DFT results

1. 4H-SiC (P63mc), V on Si's site, 4H polytype, quasi-cubic (k) Si site, charge -1, 2 unpaired electrons: r²SCAN + T-matrix (remark: not checked against measurements; the defect's scattering is probably a little low; a weak resonance can come from the cell's size; leaves out scattering by the defect's spin or reorientation) resonant phonon-scattering frequency 5.2 THz
2. cubic C (carbon) (Fd-3m), substitutional rhodium dopant, defect charge of +1: PBEsol (partly with r²SCAN force constants) + T-matrix (remark: not checked against measurements; from a small supercell, whose images affect the defect strongly) resonant phonon-scattering frequency 6.0 THz
3. wurtzite aluminum nitride (P6_3mc), platinum atom occupying an aluminum lattice site, charge q = 0, 2S = 3: HSE06 (partly with r²SCAN force constants) + T-matrix (remark: not checked against measurements; leaves out scattering by the defect's spin or reorientation) resonant phonon-scattering frequency 2.3 THz